DFT results

Task: estimate the PBEsol on r²SCAN+rVV10 geometries result for a shorted capacitor of wurtzite Al0.67Sc0.33N (0001) between Mo(110) electrodes (8 cation planes thick, ordered alloy with zigzag chains of the rarer cation, bcc Mo strained to fit the film, abrupt single-domain model, with 1 N removed and 1 O added for each outermost cation at its top interface, polarized away from the top interface) (remark: not checked against measurements).
Answer: n-type Schottky barrier shift at the top interface with respect to the stoichiometric case -0.05 eV

Q: What does rev-vdW-DF2 give for the band of the S-H stretch of SH bonded to Mo (one mode per cell) at the reacting site after the step O-MoCl4* + H2S → O-MoCl3(SH)* + HCl (earlier: MoCl5 binds at O-H and loses Cl as HCl) on α-cristobalite SiO2(101) slab bearing 4.9 single silanols (≡Si-OH) per square nanometer of surface (in-plane cell area of 1.6 nm²) (remark: such values missed their lab check in r2SCAN+rVV10; the product may have lower forms)?
A: The vibrational frequency in the harmonic approximation is 2511 cm-1.